Simulation summary

Within DFT (r2SCAN), trigonal Ti3C2 (P-3m1) is found to have a mass density of 4.612 g/cm³, an average nearest-neighbor distance of 2.098 Å, a cell length a of 3.088 Å, a c of 7.307 Å and a mean distance between the Ti site and its first-shell neighbors of 2.136 Å.
orthorhombic Rh5Ta3 (Amm2) (lattice parameters set to Mo3Rh5 values) was studied in DFT (PBEsol), where its total EPC strength λ equals 0.606 and its electron MFP at 300 K equals 3.772 nm.
Within DFT (LDA), tetragonal Cu3RhMg4 (P4/mmm) is found to have a formation energy per atom of -0.18 eV atom⁻¹.
tetragonal CoFeS2 (P-4m2) was studied in r2SCAN+rVV10, where its density of states within about 0.2 eV of the Fermi energy equals 0.364 states/eV per atom and its average electron speed at the Fermi level equals 4.288 10⁵ m/s.
triclinic BiY3Ba4O10 (P1) was studied in DFT (r2SCAN), where its average volume per atom equals 20.5 A^3/atom.
Within WC, tetragonal AuPt5 (P4/mmm) (+2.4% (001) biaxial strain) is found to have a density of states within about 0.2 eV of the Fermi energy of 1.464 states/eV per atom.
NbPdGe (P-62m) was studied in HSE03, where its calculated Eg equals 0.00 eV.
Ta5Pt3 (Cmmm) was studied in hybrid DFT (HSE06), where its bulk modulus K equals 248 GPa.
monoclinic Hg3ZnMg2Se3Te3 (Cm) was studied in DFT (r2SCAN) (remark: without LO-TO splitting), where its ω_max(Γ) equals 237 cm^-1.
trigonal Zr2S2SeTe (P3m1) (+0.5% (0001) biaxial strain) was studied in OFR2, where its calculated Eg equals 0.00 eV.
chalcopyrite AgInS2 (I-42d) (+3% shear strain between [100] and [001]) was studied in hybrid DFT (HSE06), where its average nearest-neighbor distance equals 2.498 Å, its smallest first-neighbour distance of silver equals 2.573 Å and its longest center-to-vertex distance in the Ag coordination polyhedron equals 2.591 Å.
Within DFT (PBEsol), rhombohedral ReNaCl6 (R-3) is found to have a bulk modulus K of 6 GPa.